Calculated properties

Pb2Bi2Se5 [P-3m1], -2% biaxial strain in the (0001) plane
functional: HSE06@PBE
calculated minimum direct energy gap: 0.831 eV

rhombohedral Al5B2N7 [R3m]
functional: PET-OMat-S (machine-learned potential)
E_f: -1.13 eV per atom